formula & case & functional & remark & initial-state Mo 3d5/2 chemical shift referenced to Mo bonded to 6 F atoms in the free MoF₆ molecule [eV] \\
\hline
hydroxylated monoclinic HfO2(001), with 7.6 bridging OH per nm² & Mo atom (bonded to 6 F, and to O of the surface) of intact adsorbed MoF6, coverage 0.95 per nm² & r²SCAN ΔSCF on r²SCAN+rVV10 geometries & not checked against measurements; at best metastable, as a reacted form is lower; less sure for a transition metal in a compound & -1.48 \\